{"compound": "Si–Si bond-breaking reaction between HF2⁻ and SiH(GeH3)(SiH3)-SiH3, a cluster model for SiGe, in water", "system": "3 added explicit waters, c(etchant) = 1 mol/L, along the associative path", "method": "ωB97M-V/SMD//B3LYP-D4", "remark": "this method missed its lab check", "ΔE‡_elec(gas) contribution to ΔG‡ (25 °C) [kJ mol⁻¹]": 19.8, "implicit-solvent correction to the activation free energy at 25 °C [kJ mol⁻¹]": 59.8, "zero-point energy contribution to the Gibbs free energy of activation at 25 °C [kJ mol⁻¹]": -10.4, "thermal correction to ΔH‡ at 25 °C (ZPE not included) [kJ mol⁻¹]": 2.0, "entropic component of the activation free energy (−TΔS, 25 °C) [kJ mol⁻¹]": 49.9}
{"compound": "HF-mediated Si–N bond scission in the SiCN model cluster Si(CH3)2(NH2)-NHSiH3 in water", "system": "3 added explicit waters, c(etchant) = 1 mol/L, along the associative path", "method": "ωB97M-V/SMD//B3LYP-D4", "remark": "this method missed its lab check; probably overstates the barrier, as another protonated group would leave first; ωB97M-V's Si-N barriers are far below those from measured etch rates", "ΔE‡_elec(gas) contribution to ΔG‡ (25 °C) [kJ mol⁻¹]": 25.0, "implicit-solvent correction to the activation free energy at 25 °C [kJ mol⁻¹]": 51.3, "zero-point energy contribution to the Gibbs free energy of activation at 25 °C [kJ mol⁻¹]": -16.4, "thermal correction to ΔH‡ at 25 °C (ZPE not included) [kJ mol⁻¹]": -1.0, "entropic component of the activation free energy (−TΔS, 25 °C) [kJ mol⁻¹]": -0.1}
{"compound": "Nb–N bond cleavage in NbO(OH)2-NHNbO(OH)2 (a cluster model of an oxidized niobium nitride surface) by HF2⁻ in aqueous solution", "system": "pathway with the entering group first bound to the metal, at 1 M etchant with 3 more explicit waters", "method": "ωB97M-V/SMD//B3LYP-D4", "remark": "this method missed its lab check; the metal has fewer neighbors than in many solids, so may react far more easily than its film; the metal may hold too few waters; ωB97M-V's barriers on metals are below measured ones; forms with a further bridge, which can be much lower, were left out", "ΔE‡_elec(gas) contribution to ΔG‡ (25 °C) [kJ mol⁻¹]": -44.6, "implicit-solvent correction to the activation free energy at 25 °C [kJ mol⁻¹]": 73.4, "zero-point energy contribution to the Gibbs free energy of activation at 25 °C [kJ mol⁻¹]": 1.8, "thermal correction to ΔH‡ at 25 °C (ZPE not included) [kJ mol⁻¹]": -3.4, "entropic component of the activation free energy (−TΔS, 25 °C) [kJ mol⁻¹]": 8.3}
{"compound": "the aqueous cleavage of the Si-C bond of SiF3-CH3 (a cluster model of a low-k organosilicate) by acid hydrolysis with H3O⁺", "system": "3 further explicit waters, etchant at 1 mol/L, associative path", "method": "ωB97M-V/SMD//B3LYP-D4", "remark": "this method missed its lab check; probably too high, as the hydronium must stay beside the bond", "ΔE‡_elec(gas) contribution to ΔG‡ (25 °C) [kJ mol⁻¹]": 202.6, "implicit-solvent correction to the activation free energy at 25 °C [kJ mol⁻¹]": -80.5, "zero-point energy contribution to the Gibbs free energy of activation at 25 °C [kJ mol⁻¹]": 3.9, "thermal correction to ΔH‡ at 25 °C (ZPE not included) [kJ mol⁻¹]": -6.9, "entropic component of the activation free energy (−TΔS, 25 °C) [kJ mol⁻¹]": 65.9}